DFT results

Cd2SnPbAs2Sb2 (P1) / r2SCAN / average distance d_avg from Pb to the 4 nearest atoms: 2.825 Å
SnPb4Si (Cm) / r2SCAN / average distance d_avg from Pb to the 4 nearest atoms: 2.935 Å